Computed values

1. orthorhombic Sm₂Pd₅Cu₅ [#47], (013) slab: DFT-r2SCAN surface energy 1.55 J/m²
2. monoclinic CaLaFeMoO₆ [#7]: r2SCANh calculated least direct gap 0.89 eV, density 5.90 g/cm³, energy above competing phases 22 meV/atom
3. rhombohedral Hf₆ON [#148]: r2SCAN+rVV10 energy of formation -1.29 eV per atom
4. monoclinic Mg₂ZrO₄ [#12], start: r²SCAN: GW (G0W0@r2SCAN) calculated band gap 6.60 eV